Simulation summary

A Zn atom (neighbours O at 1.96, 1.98, 2.06, 2.16 and 2.27 Å; nearest metal Ga at 2.95 Å; 2.64 Å from the defect) at interstitial H (charge +1; as a hydroxyl; nearest metals Ga at 2.3 Å, Zn at 2.6 Å, In at 2.8 Å, In at 2.9 Å and In at 3.0 Å) in InGaZnO$_{4}$ in the amorphous state was studied in LAK on r2SCAN geometries (remark: such values missed their lab check; a learned potential made the glass; includes a lasting rearrangement of the glass), where its electric quadrupole interaction constant C_Q(⁶⁷Zn) equals -20.2 MHz and its η$_{Q}$ equals 0.75.